{"compound": "amorphous Al2O3 with 7.2 OH per nm²", "system": "reaction O-H* + Ru(EtCp)2 → O-Ru(EtCp)* + EtCpH (Ru(EtCp)2 = bis(ethylcyclopentadienyl)ruthenium) at a full inhibitor layer of acetylacetone (enol) (bound by Hacac + OH* → C5H7O2* + H2O; 3.6 per nm²), less one molecule per cell,, 1.11 nm² cell, gas at 10 Pa", "method": "transition-state theory on optB88-vdW//r2SCAN+rVV10", "remark": "not checked against measurements; one patch of a glass that a learned potential made; the separated products may be too high; the slab has a lower form; with estimated vibrations", "activation energy from the local Arrhenius slope for gaseous product desorption at 250 °C [eV]": 0.86, "log10 k_des (k_des in s⁻¹) for the gaseous product at 250 °C": 11.9}
{"compound": "amorphous Si3N4 with 4.3 NH2 and 4.3 NH per nm²", "system": "reaction N-H* + SiMe3(NHSiMe3) → N-SiMe3* + SiMe3(NH2) (SiMe3(NHSiMe3) = hexamethyldisilazane), 1.16 nm² cell, gas at 10 Pa", "method": "transition-state theory on HSE06-D3(BJ)//r2SCAN+rVV10", "remark": "not checked against measurements; its edge-sharing tetrahedra may be unusually reactive; one patch of a glass that a learned potential made; the slab has a lower form", "activation energy from the local Arrhenius slope for gaseous product desorption at 250 °C [eV]": 0.82, "log10 k_des (k_des in s⁻¹) for the gaseous product at 250 °C": 10.4}
{"compound": "a-HfO2 (6.7 OH/nm²)", "system": "reaction O-H* + HfCp(OMe)3 → O-Hf(C5H5)(OMe)2* + MeOH (HfCp(OMe)3 = (cyclopentadienyl)trimethoxohafnium), 1.19 nm² cell, gas at 10 Pa", "method": "transition-state theory on r2SCAN+rVV10", "remark": "not checked against measurements; includes a surface proton's move; one patch of a glass that a learned potential made", "activation energy from the local Arrhenius slope for gaseous product desorption at 250 °C [eV]": 0.49, "log10 A (s⁻¹) for desorption of the gaseous product at 250 °C": 17.0, "log10 k_des (k_des in s⁻¹) for the gaseous product at 250 °C": 12.3}
{"compound": "amorphous SiO2 with 4.1 OH per nm²", "system": "reaction O-H* + Ru(EtCp)2 → O-Ru(EtCp)* + EtCpH (Ru(EtCp)2 = bis(ethylcyclopentadienyl)ruthenium) at a full inhibitor layer of CF3COOH (bound by CF3COOH + OH* → C2O2F3* + H2O; 3.4 per nm²), less one molecule per cell,, 1.45 nm² cell, gas at 10 Pa", "method": "transition-state theory on r2SCAN+rVV10", "remark": "not checked against measurements; one patch of a glass that a learned potential made; the separated products may be too high; the slab has a lower form; with estimated vibrations", "activation energy from the local Arrhenius slope for gaseous product desorption at 250 °C [eV]": 0.92, "log10 A (s⁻¹) for desorption of the gaseous product at 250 °C": 17.7, "log10 k_des (k_des in s⁻¹) for the gaseous product at 250 °C": 8.9}
{"compound": "a-Ta2O5 (4.7 OH/nm²)", "system": "reaction O-H* + MoOF4 → O-MoOF3* + HF, 1.27 nm² cell, gas at 10 Pa", "method": "transition-state theory on r2SCAN+rVV10", "remark": "not checked against measurements; one patch of a glass that a learned potential made; the slab has a lower form; with estimated vibrations", "activation energy from the local Arrhenius slope for gaseous product desorption at 250 °C [eV]": 0.67, "log10 A (s⁻¹) for desorption of the gaseous product at 250 °C": 17.4, "log10 k_des (k_des in s⁻¹) for the gaseous product at 250 °C": 10.9}
{"compound": "amorphous WO3 with 4.1 OH/nm² (model of the native oxide on W)", "system": "reaction O-H* + Ru(EtCp)(NC4H4) → O-Ru(EtCp)* + pyrrole (Ru(EtCp)(NC4H4) = (ethylcyclopentadienyl)(pyrrolyl)ruthenium), 1.46 nm² cell, gas at 10 Pa", "method": "transition-state theory on rev-vdW-DF2//r2SCAN+rVV10", "remark": "not checked against measurements; one patch of a glass that a learned potential made", "activation energy from the local Arrhenius slope for gaseous product desorption at 250 °C [eV]": 0.70, "log10 k_des (k_des in s⁻¹) for the gaseous product at 250 °C": 11.0}
{"compound": "bare Cu(111)", "system": "reaction C4H10O3P* + H2 → BuPO3H2 + H* at a full inhibitor layer of butylphosphonic acid (bound by BuPO3H2 → PC4H10O3* + ½ H2; 5.4 per nm²), 1.48 nm² cell, gas at 10 Pa", "method": "transition-state theory on optB88-vdW//r2SCAN+rVV10", "remark": "r2SCAN+rVV10 missed its lab check on layers' densities and losses", "activation energy from the local Arrhenius slope for gaseous product desorption at 250 °C [eV]": 1.85, "log10 k_des (k_des in s⁻¹) for the gaseous product at 250 °C": 3.5}
{"compound": "a-TiO2 (4.1 OH/nm²)", "system": "reaction OH* + aniline → NHPh* + H2O, 1.46 nm² cell, gas at 10 Pa", "method": "transition-state theory on ωB97M-V//r2SCAN+rVV10", "remark": "not checked against measurements; one patch of a glass that a learned potential made", "activation energy from the local Arrhenius slope for gaseous product desorption at 250 °C [eV]": 0.71, "log10 k_des (k_des in s⁻¹) for the gaseous product at 250 °C": 8.7}